According to LAK, Zr2AlB6 (space group R-3m) has a formation energy of -0.6 eV per atom.
At the r²SCAN level, ScSb3Se4Te2 (space group Cm) (remark: doubtful: it includes the strain energy of another functional's geometry) shows a formation energy of -0.6 eV per atom.
At the r2SCAN+D4 level, In6NP4As (space group P3m1) shows a formation energy of -0.2 eV per atom.
According to WC, SrCdNBr (space group R-3m) (remark: doubtful: it includes the strain energy of another functional's geometry) has a formation energy of -0.8 eV per atom.
According to HSE, TiVCSi (space group Pmm2) has a formation energy of -0.3 eV per atom.
According to r²SCAN, Ca2Zn4S5Se (space group P3m1) has a formation energy of -1.3 eV per atom.
According to MACE-MPA-0 (machine-learned potential), ScRh2NiB (space group P4/mmm) has a formation energy of -0.7 eV per atom.
According to LDA, BaAl2C2 (space group P-3m1) has a formation energy of 0.0 eV per atom.
At the LDA level, ScAu4Sn (space group P6/mmm) (remark: doubtful: it includes the strain energy of another functional's geometry) shows a formation energy of -0.4 eV per atom.
According to r²SCAN, In3Al5P6Sb2 (space group R3m) has a formation energy of -0.4 eV per atom.
At the r2SCAN+D3(BJ)-ATM level, BaY2O4 (space group Fd-3m) shows a formation energy of -3.6 eV per atom.
According to r2SCAN+rVV10, Zr2Ta2SiGe (space group Imma) (remark: doubtful: it includes the strain energy of another functional's geometry) has a formation energy of -0.7 eV per atom.
At the HSE level, Mg2YIn5O2 (space group I4/mmm) shows a formation energy of -0.5 eV per atom.
At the GGA-PBEsol level, KGaGeSe3S (space group P1) shows a formation energy of -0.6 eV per atom.
At the HSE level, BeAg2GeO4 (space group I-4) shows a formation energy of -1.4 eV per atom.
According to MACE-MPA-0+D3(BJ) (machine-learned potential), Cs2KIrO6 (space group Fm-3m) has a formation energy of -1.2 eV per atom.
At the r²SCAN level, SrGaAlS4 (space group P4/nbm) shows a formation energy of -1.5 eV per atom.
According to LDA, CaNi4GeP2 (space group P4/mmm) has a formation energy of -0.7 eV per atom.
At the r2SCAN+SOC level, TiTa2Ge2Si4 (space group C222) shows a formation energy of -0.4 eV per atom.
At the HSE level, Ba3Ca3Bi2SbH3 (space group R32) shows a formation energy of -0.9 eV per atom.
According to r²SCAN, CuAl2Se3Br (space group Cm) has a formation energy of -0.9 eV per atom.
At the HSE level, PbGeSi8 (space group R3m) (remark: doubtful: it includes the strain energy of another functional's geometry) shows a formation energy of 0.2 eV per atom.
At the r²SCAN level, TlMgGaCl6 (space group P312) shows a formation energy of -1.6 eV per atom.
At the GGA-PBEsol level, HfMo2O8 (space group P-3m1) (remark: doubtful: it includes the strain energy of another functional's geometry) shows a formation energy of -2.4 eV per atom.